Simulation summary

r2SCAN run on trigonal SnGe5 [P-3m1] (remark: doubtful) finished: density of states within about 0.4 eV of the Fermi energy = 0.104 states/eV per atom